- acid dissociation [WOF3(OH)(H2O)] ⇌ [WO2F3(H2O)]⁻ + H⁺ in water: PBE0-D3(BJ)/SMD//B3LYP-D4 with no outer waters and a literature proton hydration energy (remark: the same calculation in ωB97M-V/SMD missed its lab check; the method's mean absolute error on like measurements is 4.1 log units) ionisation constant pKa at 25 °C -2.6
- N vacancy near the Si3N4/polar-Al0.25Ga0.75N interfaces, 3.3-Å depth in Al0.25Ga0.75N relative to interface 2, (000-1) (N-polar) Al0.25Ga0.75N face adjoining Si3N4, bonded to 1 Al plus 3 Ga atoms: r2SCAN (remark: one site in one model; not converged with the cell's size; the same calculation in HSE06 missed its lab check) E_t − E_v (+3/+1), Al0.25Ga0.75N 0.36 eV
- gas-phase reaction BH2(NEt2) → BH2(NHEt) + C2H4: ωB97M(2)//PBE0-D3(BJ) (remark: not checked against measurements) ΔH‡_298K for a single step 366.6 kJ/mol
- amorphous WO3 with 4.1 OH/nm² (model of the native oxide on W), tetrakis(dimethylamido)hafnium adsorbed on a full inhibitor layer of bis(dimethylamino)dimethylsilane (bound by SiMe2(NMe2)2 + 2 H* → SiC4H13N* + C2H7N; 2.0 per nm²), less one molecule per cell,, A = 1.46 nm² per cell: transition-state theory on r2SCAN+rVV10 (remark: not checked against measurements; one patch of a glass that a learned potential made; with estimated vibrations) Arrhenius activation energy for molecular desorption (250 °C) 0.83 eV, log10 of the pre-exponential factor for molecular desorption in s⁻¹ at 250 °C 19.1, log10 of the rate constant for non-dissociative desorption in s⁻¹ at 150 °C 9.2, log10 of the rate constant for non-dissociative desorption in s⁻¹ at 250 °C 11.1, log10 of the rate constant for non-dissociative desorption in s⁻¹ at 350 °C 12.3